Computed values

| Compound | Symmetry | Method | Remark | Largest atomic moment [μB] | Magnetisation [T] | Size of the spin polarisation at Fermi level [%] | Lead of parallel spins over the best other order [meV per magnetic atom] |
|---|---|---|---|---|---|---|---|
| TaNbHg | P4/nmm | DFT (r2SCAN) | the magnetic order is undecided | 0.32 | 0.09 | 34 | 3 |